| Crystal | Symmetry | Functional | Mean atomic volume [Å³/atom] |
|---|---|---|---|
| yttrium copper sulfide Y₅CuS₄ | C2/m, no. 12 | DFT-r2SCAN | 22 |